Q: What does DFT (LDA) give for a neutral Si vacancy (site 3 of 4) in Ge3Si7 [C2] (30-atom cell)?
A: The calculated widest gap near the Fermi level is 0.288 eV and the calculated gap between filled and empty levels is 0.000 eV.
Measurements on Si0.7Ge0.3 (alloy, amorphous) find an optical gap of 1.5 eV (film, hydrogenated (a-SiGe:H), Tauc plot).

Q: What does HSE06@PBE give for KAuCl4 [P2_1/c] (remark: doubtful)?
A: The calculated widest gap near the Fermi level is 2.820 eV.

Task: estimate the DFT-r2SCAN result for zinc-blende ZnS [F-43m].
Answer: calculated widest gap near the Fermi level 2.725 eV and calculated gap between filled and empty levels 2.725 eV
When it is measured, the band gap is 3.68 eV (zincblende, 300 K).

Q: What does PBE+D3(BJ) give for S_Se⁰ (site 1 of 3) in ordered InSe0.75S0.25 [P3m1] (32-atom cell)?
A: The calculated widest gap near the Fermi level is 0.480 eV and the calculated gap between filled and empty levels is 0.480 eV.

Q: What does HSEsol give for V_Mg⁰ in MgScGaO4 [Imma] (28-atom cell)?
A: The calculated widest gap near the Fermi level is 2.498 eV, the calculated gap between filled and empty levels is 1.417 eV, the net spin moment of the cell is 2 μB and the largest spin moment on one atom is 0.439 μB.

Q: What does HSE06@PBE give for V_O⁰ (next to 1 Si) in Ba6SiGeO10 [I-42m] (36-atom cell)?
A: The calculated widest gap near the Fermi level is 3.161 eV and the calculated gap between filled and empty levels is 3.161 eV.

Task: estimate the HSE06@PBE result for a neutral N-on-Ga antisite in InGaAl2N4 [Cm] (32-atom cell).
Answer: calculated widest gap near the Fermi level 1.470 eV and calculated gap between filled and empty levels 1.470 eV

Task: estimate the DFT-r2SCAN result for Sb substituting for Ge in Si7Ge [P-43m] (1 in 4).
Answer: calculated widest gap near the Fermi level 0.426 eV and calculated gap between filled and empty levels 0.000 eV